Computed values

formula  symmetry  system  method  remark  density of states N(E) averaged over approximately E_F ± 0.2 eV [states/eV per atom]
NaCl-type AmP  -  (110) facet, d_slab = 8.0 Å  DFT-PBEsol  doubtful  1.348
BaAu2GaSi  P4/nmm, tetragonal  (100) facet, d_slab = 6.8 Å  DFT-PBEsol  -  0.630
PdAu3In3Sn3  P3m1  (11-20) surface, 6.7 Å film  HISS  -  0.412
Sc2FeAg  P4/mmm, tetragonal  (110) facet, d_slab = 8.8 Å  HISS+SOC  doubtful  0.444